| Formula | Space group | Method | Result |
|---|---|---|---|
| C₅H₉Br₃O₂ | #11 | r2SCAN | r2SCAN band gap without spin-orbit coupling 2.75 eV |
| Li₃Tl(NO₃)₄ | #155 | r2SCAN | heat of formation -0.88 eV/atom |
| FrScPo₂ | #194 | r2SCAN+rVV10 | energy separation between the two highest valence bands 0.00 eV |
| Y₃ZrBi₅ | #193 | r2SCAN+rVV10 | average Y Bader charge 1.62 e; average Zr Bader charge 1.21 e; average Bi Bader charge -1.21 e |
| Pd₆InSb | #123 | r2SCAN | shortest Pd–Pd bond length 2.82 Å; Pd–Sb nearest-neighbor distance 2.82 Å; Pd–In nearest-neighbor distance 2.83 Å |
| HfPdGa5 | P4/mmm | r2SCAN | density of states at the Fermi energy 0.31 per eV per atom |
| TiPtAu | #129 | r2SCAN | unscreened Drude ħω_p 3.93 eV; smallest eigenvalue of the unscreened plasma frequency tensor 2.98 eV; energy of the lowest plasmon mode 11.82 eV; α_s (opaque sample) 49 %; visible transmittance T_vis at a film thickness of 10 nm 17 %; energy width ΔE of the hyperbolic window 0.00 eV |
| MnSn₅Se₆ | #12 | r2SCAN+rVV10 shifted to the HSE06 gap | static index of refraction (electronic only) 4.87; optical permittivity ε_opt 23.8; n at 589 nm 5.54; birefringence in the long-wavelength limit 0.137; birefringence at 589 nm 0.283; lowest photon energy with direct absorption coefficient α_dir ≥ 1 μm⁻¹ 0.67 eV |